Crystal	Case	Method	Remark	Infrared intensity I⊥ (per cell, field perpendicular to the surface plane) [km/mol]
α-cristobalite SiO2(101) with 4.9 single silanols per nm²	band of the antisymmetric deformation of CH3 bonded to Al (8 modes per cell) at the reacting site after the step O-SiMe3* + Al2Me6 → O-Al2Me5* + SiMe4 (earlier: SiMe3(NMe2) binds at O-H and loses NMe2 as HNMe2), 1.6 nm² cell	rev-vdW-DF2	not checked against measurements; the product may have lower forms	6.8
β-Si3N4(10-10) with 4.5 NH2 and 4.5 NH per nm²	band of the N-H stretch of NH bonded to two Si (2 modes per cell) at the reacting site after the step N-H* + HfCl4 → N-HfCl3* + HCl, 1.3 nm² cell	r2SCAN+rVV10	not checked against measurements; the product may have lower forms	7.3
bare Si(001) slab with the (2×1) reconstruction	band of the antisymmetric Si-H stretch of SiH2 bonded to C and Si (one mode per cell) at the reacting site after the step Si2H6(g) → Si2H5* + H* (at the two atoms of one dimer (bare Si and bare C)), 2.4 nm² supercell	r2SCAN+rVV10	not checked against measurements; the product may have lower forms	1.1